When the gas-phase dissociative ionization e⁻ + Ga(vinyl)2 → Ga(vinyl)⁺ + C2H3 + 2 e⁻ is calculated with ωB97M-V//ωB97X-D3(BJ) (remark: not checked against measurements), the thermochemical threshold energy at 0 K is 9.59 eV. When an In atom (bonded to 4 O; 3.87 Å from the defect) at interstitial H (charge -1; as H on metal; nearest metals In at 1.9 Å, In at 2.2 Å, In at 2.6 Å, In at 3.2 Å and In at 3.3 Å) in In-Ga-Zn oxide (amorphous, 10:1:1 metal atomic ratio) is calculated with HSE06 on r2SCAN geometries (remark: such values missed their lab check, which had only other elements; a learned potential made the glass; usually not the lowest form at this charge), the quadrupole coupling C_Q of ¹¹⁵In is 126 MHz. We ran ωB97M-V/C-PCM//B3LYP-D4 on hydrolysis of the Ga–P bond in the GaP cluster model Ga(OH)₂(H₂O)-PH₂ by H2O in aqueous solution (4 further explicit waters, in pure water, hydrolysis) (remark: this method missed its lab check; the metal has fewer neighbors than in many solids, so may react far more easily than its film; the metal may hold too few waters; ωB97M-V's barriers on metals are below measured ones) and found that its Gibbs energy barrier at 25 °C (largest rise from the reactants or any minimum reached first) is 77.8 kJ/mol and its log10 of the Eyring rate per bond in s⁻¹ (25 °C, in pure water) is -0.8. We ran transition-state theory on r2SCAN+rVV10 on one Ne atom in HfO₂ (amorphous) (at one cell's bottleneck, centred 1.31 Å from the nearest atom of the undisturbed glass, closest contact Ne to O 2.22 Å) (remark: not checked against measurements; a learned potential made the glass; bonds of the glass change; the gas only turns or shifts at the saddle; a lower path may be missing; uncertain by an order of magnitude or more; a real film may be far more permeable) and found that its log10 of the permeability in mol/(m s Pa) (that cell's, dilute gas, 25 °C) is -63.9, its log10 of the permeability in mol/(m s Pa) (that cell's, dilute gas, 200 °C) is -45.4 and its log10 of the permeability in mol/(m s Pa) (that cell's, dilute gas, 400 °C) is -36.0. We ran r2SCAN+rVV10 on tetragonal (P42/nmc) HfO2 with Ti on 9.38% of the cation sites (stress-free, one quasi-random Hf29Ti3O64 cell) (remark: the tetragonal cell is distorted, and is tetragonal only on average; the cell is held, and may deform if free) and found that its mean Born effective charge of Ti is 5.03 e, its mean Born effective charge of Hf is 5.29 e and its mean Born effective charge of O is -2.63 e. We ran DFT (r2SCAN) on a Zn atom (bonded to 5 O; 2.88 Å from the defect) at interstitial H (charge +1; as a hydroxyl; nearest metals Ga at 2.4 Å, Zn at 2.7 Å, Zn at 2.9 Å, Zn at 2.9 Å and Ga at 3.1 Å) in low-density amorphous InGaZnO₄ (5.24 g/cm³) (remark: not checked against measurements; a learned potential made the glass; without the cell's charged background, about 0.2 eV higher per unit of positive charge; with the core hole its sign may differ) and found that its initial-state Zn 1s binding-energy shift (relative to its element's mean in the defect-free film) is 0.40 eV and its initial-state Zn 1s binding-energy shift (relative to the same atom without the defect) is 0.12 eV. We ran r2SCAN+rVV10 on the reaction Mo(CO)6 → Mo(CO)5* + CO at a full inhibitor layer of methanesulfonic acid (bound by MeSO3H + OH* → CH3SO3* + H2O; 3.4 per nm²), less one molecule per cell, on amorphous SiO₂ surface bearing 4.1 OH groups per nm² (1.45 nm² cell) (remark: one patch of a glass that a learned potential made; the slab has a lower form) and found that its reacting Mo-O distance at the transition state is 3.32 Å and its reacting Mo-C distance at the transition state is 3.67 Å. We ran r2SCAN+rVV10 on N₂O on an otherwise clean Ti(0001) surface (coverage 0.84 per nm², intact) (remark: the slab's magnetism is unchecked; the slab's magnetism is probably much exaggerated; at best metastable, as a reacted form is lower in r2SCAN+rVV10) and found that its deformation energy of the surface is 0.50 eV, its deformation energy of the adsorbate is 3.86 eV, its interaction energy of the deformed adsorbate and surface is -9.14 eV, its nonlocal dispersion term of the adsorption energy is -0.23 eV, its zero-point energy change on adsorption is -0.02 eV and its highest harmonic wavenumber of the adsorbate is 1161 cm-1. When substitutional N at the O site in a-InGaZnO with In:Ga:Zn = 1:2:1 (at an O site originally bonded to Zn at 1.87 Å, Zn at 1.91 Å, In at 1.99 Å) is calculated with DFT (r2SCAN) (remark: a learned potential made the glass; not checked against measurements, and a related check on crystals missed; one site in one model), the reaction energy of filling the O vacancy (negative if favourable) (from ½N2, charge 0 when empty and -1 when filled, Fermi level at the conduction band minimum) is 0.43 eV and the reaction energy of filling the O vacancy (negative if favourable) (from ½N2, charge +2 when empty and -1 when filled, Fermi level at the conduction band minimum) is -0.20 eV. When the aqueous oxidation of the Si-Si bond of SiH-Si across the dimer of a nine-atom cage cut from Si(100) and capped with H (a cluster model of silicon) by peracetic acid (3 further explicit waters, etchant at 1 mol/L, one-step oxidation) is calculated with ωB97M-V/SMD//B3LYP-D4 (remark: this method missed its lab check), the Gibbs energy of the reactant complex relative to the separated reactants (25 °C) is 24.4 kJ/mol, the Gibbs energy of the transition state relative to the separated reactants (2 Si-O bonds form, Si-Si breaks, O-O breaks and 4 H transfers, 25 °C) is 111.1 kJ/mol and the Gibbs energy of the product complex relative to the separated reactants (25 °C) is -454.9 kJ/mol. We ran RPBE//rev-vdW-DF2 on the reaction CHCHCHCO* → CCHCHCO* + H* on Rh(111) and found that its activation barrier from the adsorbed reactant is 0.33 eV. When the gas-phase dissociative electron attachment e⁻ + Zr(CF3)(OMe)3 → Zr(CF3)(OMe)2 + OCH3⁻ is calculated with PBE0-D3(BJ)//ωB97X-D3(BJ) (remark: not checked against measurements), the thermochemical threshold energy at 0 K is 3.41 eV. When the reaction C3H7Cl2OSi* + H* → C3H8Cl2OSi at a full inhibitor layer of trichloro(propyl)silane (bound by Si(nPr)Cl3 + H* → SiC3H7Cl2* + HCl; 2.7 per nm²) on amorphous Al₂O₃ surface bearing 7.2 OH groups per nm² (1.11 nm² cell) is calculated with transition-state theory on rev-vdW-DF2//r2SCAN+rVV10 (remark: r2SCAN+rVV10 missed its lab check on layers' densities and losses; one patch of a glass that a learned potential made; the loss may only thin the layer; the slab has a lower form), the log10 of the net rate per site in s⁻¹, ignoring competing reactions (150 °C) is 1.4, the log10 of the net rate per site in s⁻¹, ignoring competing reactions (250 °C) is 4.6, the log10 of the net rate per site in s⁻¹, ignoring competing reactions (350 °C) is 6.8 and the log10 of the net rate per site in s⁻¹, ignoring competing reactions (450 °C) is 8.1. We ran DFT (PBEsol) on wurtzite Al0.67Sc0.33N with Mg on 2.08% of the cation sites and Hf on 2.08% of the cation sites (stress-free, one quasi-random Al30Sc16HfMgN48 cell) and found that its longitudinal sound speed along c at open circuit is 8.12 km/s. We ran r2SCAN on PBEsol geometries on randomly placed Mo atoms on Si sites in moly disilicide (I4/mmm) (12.2 per 100 lattice sites, or 18% of the Si sites) (remark: run without spin, though such a defect may be magnetic; a cell changed shape, which a film might not allow) and found that its density of states at the Fermi level is 0.33 states/(eV atom). We ran rev-vdW-DF2 on r2SCAN+rVV10 geometries on one Co atom on free-standing pristine monolayer 1H-WSe2, at 6% biaxial tension (remark: the same calculation in r2SCAN+rVV10 missed its lab check; may not be converged) and found that its energy relative to the free atom (at the transition state for passing through) is -2.26 eV.